First-principles data

In2TeSe [Pmn21], sheet, 2 layers by r2SCAN+D3(BJ) → EA 4.2 eV